Computed values

Task: estimate the DFT-r2SCAN result for the Mo-Cr compound Mo4Cr [I4/m].
Answer: C11 401 GPa, C12 161 GPa, C13 114 GPa, C33 444 GPa, C44 96.2 GPa and C66 137 GPa

Task: estimate the DFT-r2SCAN result for the La-Y-Sc compound LaYSc4 [Cmcm].
Answer: C44 39.2 GPa, C55 20.0 GPa and C66 19.5 GPa

Task: estimate the r²SCAN+rVV10 result for BaS2Se [C2/c].
Answer: C46 2.0 GPa

Task: estimate the r²SCAN+rVV10 result for the silver bismuth aluminum selenide Ag2BiAlSe4 [Pmn2_1].
Answer: C44 5.2 GPa, C55 10.7 GPa and C66 10.1 GPa

Q: What does DFT-r2SCAN give for VWB3 [Cmcm]?
A: The C44 is 259 GPa, the C55 is 245 GPa and the C66 is 234 GPa.

Q: What does DFT-r2SCAN give for CaLaRh2Ga4 [Amm2]?
A: The C44 is 15.4 GPa, the C55 is 36.1 GPa and the C66 is 63.7 GPa.

Task: estimate the r²SCAN+U+rVV10 result for Cl4NV [P-1].
Answer: C44 3.9 GPa, C55 15.9 GPa, C66 7.3 GPa, C14 -3.7 GPa, C15 1.7 GPa and C16 0.6 GPa

Q: What does DFT-r2SCAN give for Y4(Te4O10)(SO4)4 [P-1]?
A: The C44 is 13.8 GPa, the C55 is 20.0 GPa, the C66 is 32.5 GPa, the C14 is -4.4 GPa, the C15 is -1.2 GPa and the C16 is 13.6 GPa.

Q: What does DFT-r2SCAN give for the Ta-Cu-Zn compound TaCu4Zn5 [P4/mmm]?
A: The C11 is 199 GPa, the C12 is 115 GPa, the C13 is 126 GPa, the C33 is 165 GPa, the C44 is 108 GPa and the C66 is 75.0 GPa.

Task: estimate the r²SCAN+rVV10 result for H4N2TeZn [P2_1] (remark: elastically unstable).
Answer: C11 60.8 GPa, C12 8.3 GPa, C13 18.0 GPa, C22 52.3 GPa, C23 7.4 GPa and C33 33.9 GPa

Task: estimate the r²SCAN+rVV10 result for KS2Sb [C2/c].
Answer: C44 2.2 GPa, C55 17.4 GPa, C66 15.3 GPa, C15 -2.6 GPa, C25 0.7 GPa and C35 -5.2 GPa

Task: estimate the r²SCAN+rVV10 result for NSSb [P2_1/c].
Answer: C11 9.1 GPa, C12 1.2 GPa, C13 2.3 GPa, C22 16.4 GPa, C23 13.8 GPa and C33 28.9 GPa

Task: estimate the DFT-r2SCAN result for CaGa2O12Se4 [P-1].
Answer: C11 151 GPa, C12 43.1 GPa, C13 44.5 GPa, C22 87.4 GPa, C23 43.5 GPa and C33 101 GPa

Task: estimate the DFT-r2SCAN result for the Mn-Zn compound Mn2Zn [I4/mmm].
Answer: C11 118 GPa, C12 92.7 GPa, C13 61.3 GPa, C33 94.1 GPa, C44 95.0 GPa and C66 108 GPa

Task: estimate the DFT-r2SCAN result for the La-Ni-Ir compound La4NiIr2 [C2/m].
Answer: C46 0.9 GPa

Task: estimate the DFT-r2SCAN result for the La-Ru-Zn compound La4RuZn2 [C2/m].
Answer: C44 21.0 GPa, C55 8.9 GPa, C66 8.1 GPa, C15 -0.5 GPa, C25 -3.9 GPa and C35 -7.5 GPa

Q: What does r²SCAN+rVV10 give for Y4ZrSb5 [I4/m]?
A: The C16 is 23.7 GPa.

Q: What does DFT-r2SCAN give for Na3TaF8 (sodium octafluorotantalate) [C2/c]?
A: The C44 is 27.7 GPa, the C55 is 22.0 GPa, the C66 is 31.5 GPa, the C15 is 12.3 GPa, the C25 is 2.5 GPa and the C35 is 6.1 GPa.

Task: estimate the DFT-r2SCAN result for the lanthanum rhodium fluoride LaRhF6 [R-3].
Answer: C15 -10.8 GPa

Q: What does DFT-r2SCAN give for Nb3N [Pnma]?
A: The C44 is 115 GPa, the C55 is 123 GPa and the C66 is 38.4 GPa.

Q: What does DFT-r2SCAN give for the erbium iridium germanide ErIrGe [Pnma]?
A: The C11 is 236 GPa, the C12 is 75.3 GPa, the C13 is 113 GPa, the C22 is 253 GPa, the C23 is 138 GPa and the C33 is 235 GPa.

Task: estimate the DFT-r2SCAN result for the barium chromium arsenide BaCr2As2 [I4/mmm].
Answer: C11 92.4 GPa, C12 30.7 GPa, C13 42.6 GPa, C33 77.4 GPa, C44 37.8 GPa and C66 31.9 GPa

Q: What does DFT-r2SCAN give for In2SnGeP4 [Fmm2]?
A: The C11 is 103 GPa, the C12 is 26.3 GPa, the C13 is 34.2 GPa, the C22 is 175 GPa, the C23 is 50.4 GPa and the C33 is 57.2 GPa.

Q: What does DFT-r2SCAN give for Sc3FeAl3Ge2 [P-62m]?
A: The C11 is 198 GPa, the C12 is 43.8 GPa, the C13 is 60.3 GPa, the C33 is 202 GPa and the C44 is 101 GPa.